Within r2SCAN+rVV10, PbHg10RuSe4S8 (P1) is found to have a net magnetic moment μ of 0.00 μ_B/atom. Within r²SCAN, molybdenum trioxide (R-3) is found to have a net magnetic moment μ of 0.00 μ_B/atom. silver bismuth arsenide (Ag7Bi8As9) (Pm) was studied in r2SCAN+rVV10, where its net magnetic moment μ equals 0.00 μ_B/atom. Mo1 O18 Te5 (Pc) was studied in r2SCAN+rVV10, where its net magnetic moment μ equals 0.00 μ_B/atom. Y4C4Te (P-1) was studied in r2SCAN+rVV10, where its net magnetic moment μ equals 0.00 μ_B/atom. Within r²SCAN, ScHfAl (Cmmm) (remark: the magnetic order is undecided) is found to have a net magnetic moment μ of 0.00 μ_B/atom. thallium lutetium oxide (TlLuO2) (R-3m) was studied in r²SCAN, where its net magnetic moment μ equals 0.00 μ_B/atom. Within r2SCAN+D4, YCuThTe4 (P2/m) is found to have a net magnetic moment μ of 0.00 μ_B/atom. Within r²SCAN, O7 Si3 Tl2 (P-42_1m) is found to have a net magnetic moment μ of 0.00 μ_B/atom. B3 Be1 Na1 O6 (C222_1) was studied in GGA-PBEsol, where its net magnetic moment μ equals 0.00 μ_B/atom. Within r²SCAN, Al4 Sb4 Se9 Zn9 (I-4) is found to have a net magnetic moment μ of 0.00 μ_B/atom. intermetallic CoIr7Au (P-3m1) was studied in r²SCAN, where its net magnetic moment μ equals 0.00 μ_B/atom. Zn9O8(OH)F (C2) was studied in HSE06+D3, where its net magnetic moment μ equals 0.00 μ_B/atom. Within HSE, Ag2 Ge1 S3 (Cc) is found to have a net magnetic moment μ of 0.00 μ_B/atom. thallium(I) selenide (P6_3/mmc) was studied in r2SCAN+rVV10, where its net magnetic moment μ equals 0.00 μ_B/atom. Ge6 In14 Pd1 S28 (P1) was studied in r2SCANh, where its net magnetic moment μ equals 0.00 μ_B/atom. Within HSE, barium rhodium niobium oxide (Ba2RhNbO6) (Fm-3m) is found to have a net magnetic moment μ of 0.00 μ_B/atom. Bi1 Ge1 Sc1 (Cmcm) was studied in r²SCAN, where its net magnetic moment μ equals 0.00 μ_B/atom. Within r²SCAN, Hf3Zr2Si4 (P41212) is found to have a net magnetic moment μ of 0.00 μ_B/atom. Within r²SCAN, intermetallic Rh4Ga2Al3 (I4/mmm) is found to have a net magnetic moment μ of 0.00 μ_B/atom. intermetallic VW4 (I4/m) was studied in r²SCAN, where its net magnetic moment μ equals 0.00 μ_B/atom. Within r²SCAN, Bi2 O4 Se1 Zr1 (P4/mmm) is found to have a net magnetic moment μ of 0.00 μ_B/atom. Within r²SCAN, Ca4 Ge1 Se5 (P2_1/m) is found to have a net magnetic moment μ of 0.00 μ_B/atom. Within r²SCAN, platinum lead telluride (Pt2Pb2Te) (P6_3mc) is found to have a net magnetic moment μ of 0.00 μ_B/atom.